Calculated properties

Ta$_{6}$CoRu$_{5}$ (space group No. 12)
functional: r2SCAN
electronic density of states at the Fermi level N(E$_{F}$): 0.54 per eV per atom

SrNiSn (space group P4/nmm)
functional: r2SCAN
electronic density of states at the Fermi level N(E$_{F}$): 0.83 per eV per atom

SrTiNi$_{2}$ (space group No. 123)
functional: r2SCAN
electronic density of states at the Fermi level N(E$_{F}$): 0.68 per eV per atom

Fe12Ge3As2 (space group R32)
functional: r2SCAN
electronic density of states at the Fermi level N(E$_{F}$): 0.61 per eV per atom